Computed values

When the (100) face of CeS₂ (cerium disulfide) (space group P4/nmm) (4.0 Å thick) is calculated with GGA-PBEsol, the electron affinity is 5.48 eV.